Calculated properties

[revPBE] BaZnF4 [Cmc21]: ε_∞ = 2.42